{"formula": "layer of atomic O on the ferromagnetic Co(0001) surface", "case": "O areal density 4.2 atoms nm⁻²", "xc": "rev-vdW-DF2", "remark": "this method missed its lab check on pure metals", "mean adsorption energy per O atom, O taken from gaseous H₂O minus H₂, negative if exothermic [eV]": -0.31}